First-principles data

| compound | space group | method | remark | formation energy [eV/atom] |
|---|---|---|---|---|
| TaCo<sub>2</sub>Cu | Fm-3m | RPA@r2SCAN | doubtful: it includes the strain energy of another functional's geometry | -0.1 |
| Ga<sub>5</sub>Al<sub>3</sub>N<sub>6</sub>As<sub>2</sub> | Cm | DFT-PBEsol | - | -0.6 |